DFT results

Calculations on Pt5Se8Te2 in P3m1 with HSE12 yield a density of states within about 0.4 eV of the Fermi level of 0.170 states/eV per atom.

With rMS-RPBEl, we obtain for Ta2MoSi2C5 in P3m1 (P3m1 ordered phase, 21% dissimilar pairs) a density of states within about 0.4 eV of the Fermi level of 0.394 states/eV per atom.

With PBEsol, we obtain for Zr2W3TiC6 in P4mm (biaxial ε∥ = -1%, (100) plane) a density of states within about 0.4 eV of the Fermi level of 0.386 states/eV per atom, an energy relative to the unstrained cell of 3.971 meV/atom and a mean in-plane stress, positive in tension of -5.861 GPa.

Calculations on Hf4CuAg3Ge8 in I-42m with r2SCAN yield a density of states within about 0.4 eV of the Fermi level of 0.357 states/eV per atom.

With GAM, we obtain for Co9ZnGa2 in P4/mmm a density of states within about 0.4 eV of the Fermi level of 1.518 states/eV per atom, a spin polarisation near the Fermi level of -79.89 % and a largest spin moment on one atom of 1.747 μB.

Calculations on Ru4SiGe in Pmc2_1 with r2SCAN yield a density of states within about 0.4 eV of the Fermi level of 0.790 states/eV per atom, a shear modulus (Hill average) of 102.3 GPa, a Young's modulus (Hill average) of 271.9 GPa, a Poisson's ratio (Hill average) of 0.329, a longitudinal speed of sound in a polycrystal of 6.196 km/s and a transverse speed of sound in a polycrystal of 3.128 km/s.

Calculations on La4Zn4Al3In in Pm (under uniaxial strain of -2.25% in the [100] direction, other dimensions fixed) with PBEsol yield a density of states within about 0.4 eV of the Fermi level of 0.615 states/eV per atom, an energy relative to the unstrained cell of 4.115 meV/atom and a uniaxial stress, positive in tension of -2.673 GPa.

Calculations on La2NiP in Pnma with BEEF-vdW yield a density of states within about 0.4 eV of the Fermi level of 0.805 states/eV per atom.

Calculations on Ni4CuAgIn6 in P2/m (uniaxially strained by +0.8% along [100]) with r2SCAN yield a density of states within about 0.4 eV of the Fermi level of 0.434 states/eV per atom, an energy relative to the unstrained cell of 0.479 meV/atom and a uniaxial stress, positive in tension of 1.073 GPa.

Calculations on Cu3AuAg2Zn8 in Pm (at 2.5 GPa) with PBEsol (remark: doubtful: the cell's symmetry or starting geometry may have kept it from a lower structure) yield a density of states within about 0.4 eV of the Fermi level of 0.224 states/eV per atom.

Calculations on TaTi2Mo13 in P4/mmm with PBEsol (remark: doubtful) yield a density of states within about 0.4 eV of the Fermi level of 0.589 states/eV per atom.

Calculations on BaCaMnCoO5 in I4/mmm (under uniaxial strain of +2% in the [001] direction, other dimensions fixed) with r2SCAN yield a density of states within about 0.4 eV of the Fermi level of 0.216 states/eV per atom, a spin polarisation near the Fermi level of -59.56 %, a largest spin moment on one atom of 3.353 μB, an energy relative to the unstrained cell of 1.525 meV/atom and a uniaxial stress, positive in tension of 2.694 GPa.

With N12, we obtain for Zr3PdSi3 in C2/m a density of states within about 0.4 eV of the Fermi level of 0.466 states/eV per atom.

With r2SCAN, we obtain for HfO3 in R-3m a density of states within about 0.4 eV of the Fermi level of 1.149 states/eV per atom.

Calculations on PtTiNb2S8 in P3m1 with GFN1-xTB (tight binding) yield a density of states within about 0.4 eV of the Fermi level of 0.915 states/eV per atom.

With PBEsol, we obtain for MnRuRhGa in R3m a density of states within about 0.4 eV of the Fermi level of 0.620 states/eV per atom and a largest spin moment on one atom of 3.126 μB.

With r2SCAN, we obtain for Hf3SnC2 in P63/mmc (on the lattice of Hf3GaC2) a density of states within about 0.4 eV of the Fermi level of 0.230 states/eV per atom.

With r2SCAN, we obtain for Ta2Pt2S6TeSe in Cm a density of states within about 0.4 eV of the Fermi level of 0.389 states/eV per atom.

With PBEsol, we obtain for Ag5Te2Se in C2/c (biaxial ε∥ = +1.2%, (001) plane) (remark: doubtful: the average over energy may be far from the value at the Fermi level itself, and can even change the other way) a density of states within about 0.4 eV of the Fermi level of 0.350 states/eV per atom.

Calculations on CrTi2HfC2N2 in Cm (Cm ordered phase, 29% dissimilar pairs) with MS1 yield a density of states within about 0.4 eV of the Fermi level of 0.192 states/eV per atom, a spin polarisation near the Fermi level of -28.53 % and a largest spin moment on one atom of 2.491 μB.

With vdW-DF-cx, we obtain for Si3GeSn2 in P3m1 a density of states within about 0.4 eV of the Fermi level of 0.165 states/eV per atom.

With TM, we obtain for La2Ni2O5 in C2/c (at 6 GPa) a density of states within about 0.4 eV of the Fermi level of 0.109 states/eV per atom, a spin polarisation near the Fermi level of -36.84 % and a largest spin moment on one atom of 1.450 μB.

With vdW-DF2, we obtain for NbSb6O12 in R-3 (cell parameters taken from NbBi6O12) a density of states within about 0.4 eV of the Fermi level of 0.356 states/eV per atom.

With r2SCAN, we obtain for FePtP6 in C2/m a density of states within about 0.4 eV of the Fermi level of 0.072 states/eV per atom.

Calculations on PbWO3 in Cmmm with optB88-vdW yield a density of states within about 0.4 eV of the Fermi level of 0.415 states/eV per atom.

With WC, we obtain for IrO2 in Pa-3 a density of states within about 0.4 eV of the Fermi level of 0.622 states/eV per atom.

Calculations on WV2CN2 in Fmmm (cell parameters taken from CrV2CN2) with r2SCAN yield a density of states within about 0.4 eV of the Fermi level of 0.682 states/eV per atom.

With r2SCAN+rVV10, we obtain for Mo2AuSe4 in Fd-3m (remark: not the ground state) a density of states within about 0.4 eV of the Fermi level of 0.415 states/eV per atom, a spin polarisation near the Fermi level of 84.67 % and a largest spin moment on one atom of 2.197 μB.

With SG4, we obtain for Nb2Ta2S5Se3 in P3m1 (at 3 gigapascals) a density of states within about 0.4 eV of the Fermi level of 0.490 states/eV per atom.

Calculations on W2Rh2CoAl5 in P-1 (C2/m order) with optPBE-vdW yield a density of states within about 0.4 eV of the Fermi level of 0.459 states/eV per atom.

With BEEF-vdW, we obtain for Y12AlSn3 in P4/mmm a density of states within about 0.4 eV of the Fermi level of 1.280 states/eV per atom.

With r2SCAN, we obtain for Zr4HfCrN6 in C2/m a density of states within about 0.4 eV of the Fermi level of 0.282 states/eV per atom, a spin polarisation near the Fermi level of -18.10 %, a shear modulus (Hill average) of 99.17 GPa, a Young's modulus (Hill average) of 248.2 GPa, a largest spin moment on one atom of 1.780 μB and a Poisson's ratio (Hill average) of 0.251.